Simulation summary

- Co2 Ni1 Pt3 Si6 (Pm, monoclinic): r²SCAN average distance d<sub>avg</sub> from Ni to the 6 nearest atoms 2.417 Å, average distance d<sub>avg</sub> from Pt to the 6 nearest atoms 2.499 Å
- TaIrCu2Ni2 (Imm2): r²SCAN average distance d<sub>avg</sub> from Ni to the 6 nearest atoms 2.353 Å
- Co3 Nb4 Ni5 (Amm2, orthorhombic): GGA-PBEsol average distance d<sub>avg</sub> from Ni to the 6 nearest atoms 2.360 Å
- Ni7 Ru1 Si12 (C222, orthorhombic): r²SCAN average distance d<sub>avg</sub> from Ni to the 6 nearest atoms 2.388 Å